Calculations on a nearest-neighbor Sc_Ga–Ca_Ga pair in wurtzite gallium nitride (P6_3mc, hexagonal) (charge +1, spin 1, about Cs symmetry, nucleus: Ca with 5 N at 2.20 to 2.92 Å, part of the defect, 2.25 Å from the atom with the most spin) with HSE yield a quadrupole coupling eQVzz/h of ⁴³Ca of -3.37 MHz, a field-gradient asymmetry η of 0.88, a net spin on the atom (in its Voronoi cell) of 0.087 electrons, a net s spin on the atom (in its PAW sphere) of 0.013 electrons, a net p spin on the atom (in its PAW sphere) of 0.020 electrons and a net d spin on the atom (in its PAW sphere) of 0.059 electrons. Calculations on a nearest-neighbor Fe_Ga–Ca_Ga pair in beta-gallium oxide (charge -1, spin 5/2, on the Ga site with 6 O at a mean 2.00 Å and the Ga site with 6 O at a mean 2.00 Å, about C1 symmetry, nucleus: Ca with 6 O at 2.16 to 2.31 Å, part of the defect, 3.08 Å from the atom with the most spin) with HSE yield a quadrupole coupling eQVzz/h of ⁴³Ca of -2.83 MHz, a field-gradient asymmetry η of 0.08, a net spin on the atom (in its Voronoi cell) of 0.000 electrons, a net s spin on the atom (in its PAW sphere) of 0.001 electrons and a net d spin on the atom (in its PAW sphere) of -0.001 electrons. Calculations on Ca on Zr's site next to N on O's site in monoclinic ZrO2 (P21/c) (charge +2, spin 1/2, on the O site with 3 Zr at a mean 2.09 Å, about C1 symmetry, nucleus: Ca with 6 O at 2.17 to 2.37 Å and 1 N at 2.94 Å, part of the defect, 2.94 Å from the atom with the most spin) with PBEsol on HSE06 geometries yield a quadrupole coupling eQVzz/h of ⁴³Ca of -3.11 MHz and a net spin on the atom (in its Voronoi cell) of 0.000 electrons. Calculations on a nearest-neighbor H_i–Ca_Al pair in alpha-alumina (charge -1, spin 1/2, about C1 symmetry, nucleus: Ca with 6 O at 2.07 to 2.29 Å, part of the defect, 2.71 Å from the atom with the most spin) with r2SCAN on HSE06 geometries (remark: this charge is never the stable one) yield a quadrupole coupling eQVzz/h of ⁴³Ca of -4.05 MHz and a net spin on the atom (in its Voronoi cell) of -0.002 electrons. Calculations on a nearest-neighbor Cu_i–Ca_Hf pair in m-hafnium oxide (charge +2, spin 1/2, about C1 symmetry, nucleus: Ca with 7 O at 2.18 to 2.39 Å and 1 Cu at 2.56 Å, part of the defect, 2.37 Å from the atom with the most spin) with PBEsol on HSE06 geometries yield a quadrupole coupling eQVzz/h of ⁴³Ca of -2.26 MHz and a net spin on the atom (in its Voronoi cell) of 0.007 electrons. With DD-PBE0 on HSE06 geometries, we obtain for Ca on Al's site next to Y on Al's site in wurtzite AlN (P63mc) (charge +1, spin 1, about Cs symmetry, nucleus: Ca with 5 N at 2.19 to 2.69 Å, part of the defect, 2.21 Å from the atom with the most spin) (remark: the sign means little, as η is near 1) a quadrupole coupling eQVzz/h of ⁴³Ca of -3.95 MHz.